Task: estimate the transition-state theory on ωB97M-V//r2SCAN+rVV10 result for the reaction Ru(tmm)(CO)3 → Ru(tmm)(CO)2* + CO (Ru(tmm)(CO)3 = tricarbonyl(trimethylenemethane)ruthenium) at a full inhibitor layer of butyltrihydroxysilane (bound by Si(nBu)(OH)3 → SiC4H11O3* + H*; 2.8 per nm²) on methylated a-SiO2 (SiOCH model) with 2.8 Si-CH3 and 1.4 OH per nm² (lateral cell area 1.45 nm², under 10 Pa of gas) (remark: not checked against measurements; a surface atom is drawn up, over an unknown barrier; an unconfirmed saddle; one patch of a glass that a learned potential made; the slab may have a lower form; with estimated vibrations).
Answer: base-10 logarithm of the per-site net rate in s⁻¹ at 150 °C, assuming no competing reactions -14.9, base-10 logarithm of the per-site net rate in s⁻¹ at 250 °C, assuming no competing reactions -12.1 and base-10 logarithm of the per-site net rate in s⁻¹ at 350 °C, assuming no competing reactions -10.3